Computed values

We ran HISS on tetragonal Co4NiAl5(110) (#123) (d_slab = 8.0 Å) and found that its calculated band gap is 0.0 eV.

We ran HSE06 on orthorhombic MoPtNi6 (#69) and found that its calculated band gap is 0.0 eV.

We ran HSEsol+SOC on monoclinic LaRhSi2 (#11) and found that its calculated band gap is 0.0 eV. Experiment gives LaRhSi2 (oC16 (CeNiSi2 type), Cmcm) a band gap of 0 eV (a metal, no gap).

When rhombohedral YAgOSe(11-20) (#166) (d_slab = 9.9 Å) is calculated with r2SCAN, the calculated band gap is 1.3 eV.